SevenNet-0+D3(BJ) (machine-learned potential) predicts that α-SeO2 ([110], [001] shear strain component = +0.75%) has a strain energy per atom of -0.522 meV atom⁻¹ and a shear stress component of -0.080 GPa.

vdW-DF-cx predicts that Cd2 O1 Se1 (P-4m2, tetragonal) (remark: doubtful: the cell and its end members may not have kept one structure) has a ΔH_mix relative to CdSe (F-43m) and CdO (F-43m) of 78.60 meV atom⁻¹.

TM gives rutile HfO2 (P42/mnm, tetragonal) (-1% equibiaxial strain in (001)) a strain energy per atom of 3.211 meV atom⁻¹ and an average in-plane normal stress (+ tensile, − compressive) of -3.869 GPa.

SOGGA11 gives Ba2 Ca1 S3 (Immm, orthorhombic) a volume of 30 Å³ per atom.

DFT-PBEsol gives Hf2MoSiC4 (P3m1) a formation energy of 0.1 eV atom⁻¹.

AM05 predicts that Rh1 W3 (Pm-3n, cubic) has a volume of 15 Å³ per atom.

DFT (r2SCAN) predicts that Zr4C2SSe (P-6m2) has a formation energy of -1.5 eV atom⁻¹.

MACE-MPA-0 (machine-learned potential) predicts that Fe1 Ir3 (R-3m, rhombohedral) has a volume of 14 Å³ per atom.

DFT (r2SCAN) predicts that In1 Li2 Pd1 (F-43m, cubic) has a dimensionless electron–phonon coupling λ_el-ph of 0.398 and an electronic mean free path ℓ at 300 K of 11.28 nm.

GAM predicts that In4AlAs2Sb3 (Cm) has a formation energy of 0.0 eV atom⁻¹.

DFT (r2SCAN) predicts that As1 In2 P1 (R3m, rhombohedral) (+2% equibiaxial strain in (0001)) has a strain energy per atom of 8.629 meV atom⁻¹ and an average in-plane normal stress (+ tensile, − compressive) of 2.474 GPa.

DFT-PBEsol predicts that Pt5 V1 (Cmmm, orthorhombic) has a polycrystalline P-wave velocity of 4.666 km s⁻¹, a polycrystalline transverse sound velocity of 2.350 km s⁻¹ and an elastic Debye temperature θ_D of 320.9 K.